DFT results

- CaB₄S₇ in Pmn2₁, No. 31, B vacancy defect, 4b (0.25 0.17 0.39), allowed μ_i giving the lowest defect E_form: r2SCAN with HSE06 band edges (remark: further charges may be stable) defect formation energy at mid-gap 1.20 eV
- Sc₄In₂O₉ in P-3c1, No. 165, In antisite on the Sc site, 4d site at (1/3, 2/3, 0.31), at the chemical potential limit minimizing the defect formation energy: r2SCAN with HSE06 band edges formation energy in the 0 charge state with the Fermi level at the valence band maximum -0.02 eV, formation energy in the -1 charge state with the Fermi level at the valence band maximum 5.66 eV, formation energy in the -2 charge state with the Fermi level at the valence band maximum 11.46 eV